DFT results

| compound | space group | case | theory | remark | result |
|---|---|---|---|---|---|
| NaRuBi2O6 | R3 | neutral Bi vacancy (site 1 of 2), 30-atom cell, from the pure elements | optB88-vdW | doubtful: it includes the strain energy of another functional's geometry | ΔEf 4.27 eV |
| rhombohedral Sn4Ti7(10-11) surface | R-3m | d_slab = 4.8 Å | PBEsol | - | surface energy 1.67 J/m2 |
| tetragonal Au4GaGe3La2 | P-4m2 | Cu at the Ga position, site fraction 1/4 | PBEsol | - | energy of substitution 0.78 eV |
| La2Co2GeSi | P4mm | As substituting for Ge, 1 in 4 | HSE06 | - | density of states within about 0.4 eV of the Fermi energy 0.483 states/eV per atom; spin polarization near EF -6.26 %; total magnetic moment per cell 4.332 μB; largest on-site spin moment 1.030 μB |